| crystal | system | method | remark | result |
|---|---|---|---|---|
| AlN (wurtzite), Cr content 4.17% of cation sites | zero stress, single Al46Cr2N48 SQS, homogeneous polarization switching via the nonpolar h-BN-like phase | LDA | not checked against measurements | polarisation switching barrier 161.1 meV per formula unit; E_reversed − E_initial (dopants fixed in place) 0.0 meV per formula unit |
| Mo(110)/CoSi(001) (bcc/B20) heterostructure | layers listed bottom to top, 8:3 commensurate supercell, up to 2.2% strain, close-packed directions misaligned by 10° between successive crystals | PBEsol | the same calculation in r2SCAN missed its lab check; an idealized interface | work of adhesion between lower Mo and upper CoSi 4.09 J/m² |
| amorphous Al2O3 with 7.2 OH/nm² | reaction O-H* + Mo(MeCp)(CO)2(NO) → O-Mo(CO)2(NO)* + MeCpH (Mo(MeCp)(CO)2(NO) = dicarbonyl(methylcyclopentadienyl)(nitrosyl)molybdenum) at a full inhibitor layer of aniline (bound by aniline + OH* → C6H6N* + H2O; 4.5 per nm²), less one molecule per cell,, 1.11 nm² surface unit cell, gas-phase pressure of 10 Pa | transition-state theory on HSE06-D3(BJ)//r2SCAN+rVV10 | not checked against measurements; from a constrained structure, not a true saddle; one patch of a glass that a learned potential made; the slab has a lower form; with estimated vibrations | log k (base 10, k in s⁻¹) for the surface reaction from the adsorbed state at 250 °C -35.2 |
| polar orthorhombic (Pca21) ZrO2 with Ti on 3.12% of the cation sites | zero stress, one Zr31TiO64 SQS supercell, coherent switching, oxygen moving across the cation planes, Pbcm pathway | r2SCAN+rVV10 | - | mean anion travel with respect to the cation sublattice 0.700 Å; effective charge per anion over the polarization reversal path -2.02 e |